Computed values

gaseous TeO2Br, name: bromodioxotellurium; ωB97X-D3(BJ); Te partial atomic charge (Hirshfeld) 0.72 e; charge on each oxygen atom by Hirshfeld partitioning -0.33 e; Br partial atomic charge (Hirshfeld) -0.06 e; spin population (Hirshfeld) of the tellurium atom 0.19; Hirshfeld Nα − Nβ for each O atom 0.35; spin population (Hirshfeld) of the bromine atom 0.11
gaseous TeH⁻, singlet, anion of: tellurium monohydride; ωB97X-D3(BJ); Te partial atomic charge (Hirshfeld) -0.92 e; H partial atomic charge (Hirshfeld) -0.08 e
gaseous TeMe(NCO), name: (isocyanato)(methyl)tellurium; ωB97X-D3(BJ); Te partial atomic charge (Hirshfeld) 0.25 e; methyl ligand charge (Hirshfeld) 0.00 e; Hirshfeld charge on the isocyanato ligand -0.25 e
gaseous TeI2⁻, doublet, anion of: tellurium diiodide; ωB97X-D3(BJ); Te partial atomic charge (Hirshfeld) -0.16 e; charge on each iodine atom by Hirshfeld partitioning -0.42 e; spin population (Hirshfeld) of the tellurium atom 0.69; Hirshfeld Nα − Nβ for each I atom 0.15
gaseous TeCl(OiPr), name: chloro(isopropoxo)tellurium; ωB97X-D3(BJ); Te partial atomic charge (Hirshfeld) 0.29 e; Cl partial atomic charge (Hirshfeld) -0.17 e; net Hirshfeld charge on the OiPr ligand -0.12 e
gaseous TeH(CF3)⁻, doublet, anion of: hydrido(trifluoromethyl)tellurium; ωB97X-D3(BJ); Te partial atomic charge (Hirshfeld) -0.46 e; H partial atomic charge (Hirshfeld) -0.04 e; net Hirshfeld charge on the CF3 ligand -0.50 e; spin population (Hirshfeld) of the tellurium atom 0.57; spin population (Hirshfeld) of the hydrogen atom 0.01; Hirshfeld-integrated spin density ρs on the trifluoromethyl group 0.42
gaseous TeH(NHMe)⁺, doublet, cation of: hydrido(methylamido)tellurium; ωB97X-D3(BJ); Te partial atomic charge (Hirshfeld) 0.64 e; partial charge (Hirshfeld) of the lone H on central Te 0.07 e; Hirshfeld charge on the methylamido ligand 0.29 e; spin population (Hirshfeld) of the tellurium atom 0.55; net Hirshfeld spin population at the lone H ligand of the central Te 0.01; Hirshfeld spin population on the methylamido ligand 0.44
gaseous TeMe(NCO)⁺, doublet, cation of: (isocyanato)(methyl)tellurium; ωB97X-D3(BJ); Te partial atomic charge (Hirshfeld) 0.79 e; methyl ligand charge (Hirshfeld) 0.17 e; Hirshfeld charge on the isocyanato ligand 0.04 e; spin population (Hirshfeld) of the tellurium atom 0.77; sum of Hirshfeld atomic spin populations over the methyl ligand 0.05; Hirshfeld spin population on the isocyanato ligand 0.18
gaseous Te(NH2)⁻, singlet, anion of: amidotellurium; ωB97X-D3(BJ); Te partial atomic charge (Hirshfeld) -0.73 e; total Hirshfeld charge of the coordinated NH2 group -0.27 e
gaseous TeMeBr⁻, doublet, anion of: bromo(methyl)tellurium; ωB97X-D3(BJ); Te partial atomic charge (Hirshfeld) -0.25 e; methyl ligand charge (Hirshfeld) -0.15 e; Br partial atomic charge (Hirshfeld) -0.60 e; spin population (Hirshfeld) of the tellurium atom 0.71; sum of Hirshfeld atomic spin populations over the methyl ligand 0.03; spin population (Hirshfeld) of the bromine atom 0.26
gaseous TeH(vinyl), name: hydrido(vinyl)tellurium; ωB97X-D3(BJ); Te partial atomic charge (Hirshfeld) 0.07 e; partial charge (Hirshfeld) of the lone H on central Te 0.00 e; Hirshfeld partial charge on the CH=CH2 group -0.07 e